First-principles data

At the r2SCAN level, tetragonal Fe3Co2Ir3 (P4/mmm, no. 123) shows an EFM − E_min (minimum over collinear and non-collinear orders) of 0.0 meV per magnetic atom.
According to r2SCAN, orthorhombic CsK2Fe8Te8 (Immm, no. 71) has an EFM − E_min (minimum over collinear and non-collinear orders) of 111 meV per magnetic atom.